{"formula": "Nb2TiMo", "sg": "Fm-3m", "xc": "r2SCAN meta-GGA", "mean density of states in a window of roughly ±0.2 eV centred on EF [states/eV per atom]": 1.479, "mean carrier speed at the Fermi energy [10⁵ m/s]": 4.450, "polarization-averaged intraband plasma energy [eV]": 7.526, "⟨ρλ⟩ (orientational average) [10⁻¹⁶ Ω m²]": 4.549}
{"formula": "BaCa2Ag", "sg": "P4/mmm", "xc": "HSE06 hybrid DFT", "enthalpy of formation [eV per atom]": -0.10}
{"formula": "Ti2W", "sg": "I4/mmm", "case": "-3% biaxial strain in the (001) plane", "xc": "HISS", "mean density of states in a window of roughly ±0.2 eV centred on EF [states/eV per atom]": 1.051, "mean carrier speed at the Fermi energy [10⁵ m/s]": 3.210, "strain energy per atom [meV atom⁻¹]": 16.42, "mean in-plane stress (negative in compression) [GPa]": -5.739}
{"formula": "RuPt3", "sg": "Pm-3m", "xc": "HSE06 hybrid DFT", "mean density of states in a window of roughly ±0.2 eV centred on EF [states/eV per atom]": 0.972, "mean carrier speed at the Fermi energy [10⁵ m/s]": 4.478}
{"formula": "HfAuLi2", "sg": "F-43m", "case": "on the lattice of HfAuZn2", "xc": "DFT-LDA", "mean density of states in a window of roughly ±0.2 eV centred on EF [states/eV per atom]": 1.151, "mean carrier speed at the Fermi energy [10⁵ m/s]": 1.504}
{"formula": "NaLiCdSiS2Se2", "sg": "P1", "xc": "r2SCAN meta-GGA", "ρ_calc [g/cm³]": 3.399, "mean distance to the closest neighbouring atom [angstrom]": 2.333, "lattice parameter a [angstrom]": 5.614, "cell parameter along the b axis [angstrom]": 5.664, "cell length c [angstrom]": 7.071, "⟨dNN⟩ (Li site, 4-fold coordination) [angstrom]": 2.515}
{"formula": "MgMnCr4Se8", "sg": "F-43m", "xc": "r2SCAN meta-GGA", "cell volume per atom [Å³/atom]": 21.8}
{"formula": "TaAg2Cu3", "sg": "P4mm", "xc": "r2SCAN meta-GGA", "ρ_calc [g/cm³]": 11.23, "mean distance to the closest neighbouring atom [angstrom]": 2.624, "lattice parameter a [angstrom]": 2.802, "cell length c [angstrom]": 11.06, "⟨dNN⟩ (Cu site, 12-fold coordination) [angstrom]": 2.684}
{"formula": "HfWGe2Si2", "sg": "P4mm", "xc": "revTPSS", "mean density of states in a window of roughly ±0.2 eV centred on EF [states/eV per atom]": 0.278}
{"formula": "CaZrCu2", "sg": "P4/mmm", "xc": "SevenNet-l3i5 (machine-learned potential)", "lowest zone-center optical phonon frequency (negative if imaginary) [1/cm]": 109.4}
{"formula": "Li2ScO6Cl", "sg": "R-3", "xc": "r2SCAN meta-GGA", "average electron effective mass [mₑ]": 1.12}
{"formula": "YCrF6", "sg": "Fm-3m", "xc": "PET-OMat-S (machine-learned potential)", "longitudinal wave speed cL in a polycrystal [km s⁻¹]": 6.712, "vt (polycrystal) [km s⁻¹]": 3.545, "ΘD (elastic) [K]": 454.1}
{"formula": "NiAgAl4", "sg": "P4/mmm", "xc": "HSE06 hybrid DFT", "enthalpy of formation [eV per atom]": -0.26}
{"formula": "Ba4MgSe5", "sg": "R-3m", "xc": "DFT (PBEsol)", "orientationally averaged effective hole mass (harmonic average) [mₑ]": 0.513, "Hill-averaged shear modulus GH [GPa]": 20.11, "VRH-averaged elastic modulus E [GPa]": 52.24, "stiffness matrix element C11 [GPa]": 62.96, "stiffness matrix element C12 [GPa]": 32.68}
{"formula": "ordered PbSi0.25Ge0.75", "sg": "R3m", "case": "on the lattice of Sn4SiGe3", "xc": "HSE06 hybrid DFT", "mean density of states in a window of roughly ±0.2 eV centred on EF [states/eV per atom]": 0.141}
{"formula": "LaAu2Cd2", "sg": "I4/mmm", "xc": "HSE06 hybrid DFT", "lowest zone-center optical phonon frequency (negative if imaginary) [1/cm]": 54.88}